DFT results

HSE06 predicts that langasite-type CTGS has a computed band gap of 5.88 eV.

r2SCAN gives Fe2Ge3 (space group #167) a density of 7.04 g/cm³, an energy above competing phases of 243 meV/atom, a cohesive energy of 3.99 eV/atom and a states at Fermi level of 0.70 per eV per atom.

r2SCAN predicts that Ti4N (space group #221) has an energy of formation of -0.82 eV/atom.

r2SCAN gives Cu2CdGeTe3S (space group #8) an electronic permittivity by r2SCAN of 13.09.

r2SCAN+U gives a neutral O vacancy in Co3O4 (space group Fd-3m) a change of the net moment by a vacancy of 0.00 μB.

r2SCAN predicts that Ba2RuO5 (space group #107) has a shear modulus of 22 GPa and a Young's modulus of 59 GPa.

r2SCAN predicts that FeCo4 (space group R-3m) has an energy of formation of -0.08 eV/atom.

r2SCAN predicts that FeAl5 (space group #140) has a root-mean-square Fermi velocity of 3.78 10⁵ m/s, a plasma frequency along a of 2.43 eV, a plasma frequency along b of 2.43 eV and a plasma frequency along c of 3.11 eV.

r2SCAN gives neutral Va_Zn in Ti2ZnN (space group #63) a change of the net moment by a vacancy of 0.00 μB.

r2SCAN gives NbMo2B4 (space group #71) a bulk modulus of 315 GPa.

r2SCAN+rVV10 gives magnesium gallium selenide (MgGa2Se4) (space group #82) an energy of formation of -0.93 eV/atom.

r2SCAN predicts that Zr5C4O (space group #166) has a bulk modulus of 219 GPa.